Computed values

PBEsol predicts that a (101) slab of Ta5W4Zn (~13 Å thick ({510} of the parent cubic lattice), outermost Ta replaced by V) has an electronic density of states near the Fermi level (within about 0.2 eV) of 0.741 states/eV per atom, a spin polarization around the Fermi energy of 9.24 % and a highest spin magnetic moment among all atomic sites of 1.608 Bohr magnetons.

r²SCAN predicts that the (010) surface of Au3InAl (P21/m) (4.3 Å film) has an electronic density of states near the Fermi level (within about 0.2 eV) of 0.440 states/eV per atom.

LDA predicts that monoclinic Ta2ReS5Se (Cm) has an electronic density of states near the Fermi level (within about 0.2 eV) of 0.384 states/eV per atom.

HSE12s gives SrZn2Ge2 (P4/nmm) an electronic density of states near the Fermi level (within about 0.2 eV) of 0.185 states/eV per atom.

r²SCAN+SOC predicts that the (1 0 0) surface plane of orthorhombic Sr2Au2Sb (Immm) (film thickness 11.4 Å) has an electronic density of states near the Fermi level (within about 0.2 eV) of 0.306 states/eV per atom.

optB88-vdW gives the (11-20) surface plane of rhombohedral La2IrAg (R-3m) (film thickness 12.6 Å) an electronic density of states near the Fermi level (within about 0.2 eV) of 0.572 states/eV per atom.

PBEsol gives the (001) surface of Hf3CoGe2 (Pnma) (10.3 Å film) an electronic density of states near the Fermi level (within about 0.2 eV) of 0.737 states/eV per atom.

optB88-vdW gives the (11-20) surface plane of hexagonal ordered RhZn2Ge0.5Si0.5 (P-6m2) (film thickness 10.2 Å) (remark: doubtful: the cells may differ in a second way, such as a distortion that only some of them made, so their differences needn't come from the stated change) an electronic density of states near the Fermi level (within about 0.2 eV) of 0.347 states/eV per atom.

WC predicts that the (1 0 0) surface plane of tetragonal ZrCoGe (P4/nmm) (film thickness 9.5 Å) has an electronic density of states near the Fermi level (within about 0.2 eV) of 0.706 states/eV per atom.

LDA gives the (1 1 0) surface plane of tetragonal Nb8Rh (I4/mmm) (film thickness 20.5 Å) an electronic density of states near the Fermi level (within about 0.2 eV) of 0.927 states/eV per atom.

r²SCAN gives the (001) surface of RuRh2 (I4/mmm) (11.3 Å film) an electronic density of states near the Fermi level (within about 0.2 eV) of 1.096 states/eV per atom.

r²SCAN predicts that the (1 1 0) surface plane of tetragonal MgLaSi2 (I4_1/amd) (film thickness 4.5 Å) has an electronic density of states near the Fermi level (within about 0.2 eV) of 0.442 states/eV per atom.

r²SCAN+SOC predicts that the (0 1 0) surface plane of monoclinic Ca3Ga2Ge4 (C2/m) (film thickness 8.2 Å) (remark: doubtful: the cells may differ in a second way, such as a distortion that only some of them made, so their differences needn't come from the stated change) has an electronic density of states near the Fermi level (within about 0.2 eV) of 0.239 states/eV per atom.

PBEsol gives the (101) surface of SrCoZnP (P4/nmm) (10.6 Å film) an electronic density of states near the Fermi level (within about 0.2 eV) of 0.536 states/eV per atom and a highest spin magnetic moment among all atomic sites of 0.000 Bohr magnetons.

r²SCAN+D3(BJ)-ATM gives TiMoSe4 (Cm) an electronic density of states near the Fermi level (within about 0.2 eV) of 0.560 states/eV per atom.

rMS-RPBEl predicts that a (110) slab of Zr2NbAg (thickness of about 7 Å, with substitution of the outermost Ag by Au) has an electronic density of states near the Fermi level (within about 0.2 eV) of 1.368 states/eV per atom.

r²SCAN gives the (10-10) surface plane of hexagonal Ca2Mg3Ag (P6_3/mmc) (film thickness 15.8 Å) an electronic density of states near the Fermi level (within about 0.2 eV) of 0.696 states/eV per atom.

r²SCAN gives the (1 1 0) surface plane of monoclinic Sr2In3Bi2 (C2/m) (film thickness 4.7 Å) (remark: doubtful) an electronic density of states near the Fermi level (within about 0.2 eV) of 0.395 states/eV per atom.

WC predicts that the (111) surface of Pd6Zn2B (Fm-3m) (9.1 Å film) (remark: doubtful) has an electronic density of states near the Fermi level (within about 0.2 eV) of 0.243 states/eV per atom.

HSE06 predicts that a (110) slab of Ca5ZnIn4 (ca. 8 Å thick) has an electronic density of states near the Fermi level (within about 0.2 eV) of 0.544 states/eV per atom.

r²SCAN+SOC gives tetragonal CaZn2GaAl (I-4m2) an electronic density of states near the Fermi level (within about 0.2 eV) of 0.323 states/eV per atom.

LDA (VWN) predicts that a 2D sheet of monoclinic CoPtSe4 (P2/m) (thickness of 2 layers) has an electronic density of states near the Fermi level (within about 0.2 eV) of 0.689 states/eV per atom.

r²SCAN predicts that tetragonal IrPdGe (P4/nmm) has an electronic density of states near the Fermi level (within about 0.2 eV) of 0.624 states/eV per atom.

MS-B86bl predicts that the (0 1 0) surface plane of orthorhombic ordered Hf0.5Ti1.5Ga (Pmc2_1) (film thickness 8.3 Å) has an electronic density of states near the Fermi level (within about 0.2 eV) of 1.516 states/eV per atom.